First-principles data

Q: What does r2SCAN+rVV10 give for a single Ga adatom on a clean TiN(111) slab terminated by Ti (remark: this method missed its lab check on metal adatoms; the slab's magnetism may be an artefact)?
A: The energy change on adsorbing an isolated atom on the surface (negative if bound) is -3.575 eV.

Task: estimate the rev-vdW-DF2 result for a single Co adatom on bare WC(0001), ending in W (remark: the same calculation in r2SCAN+rVV10 missed its lab check on metal adatoms).
Answer: energy change on adsorbing an isolated atom on the surface (negative if bound) -4.718 eV